{"compound": "monoclinic HfO2", "space_group": "P21/c", "system": "F on O's site next to interstitial F, charge +1, spin 1/2, on the O site with 3 Hf at a mean 2.08 Å, about C1 symmetry, nucleus: Hf with 7 O at 2.05 to 2.24 Å, 3.06 Å from the atom with the most spin", "method": "r²SCAN on HSE06 geometries", "remark": "a lower, rearranged state exists; the isotropic part lacks core polarization", "isotropic ¹⁷⁷Hf hyperfine coupling a [MHz]": -5.96, "axial ¹⁷⁷Hf hyperfine coupling b (A∥ = a + 2b) [MHz]": -0.18}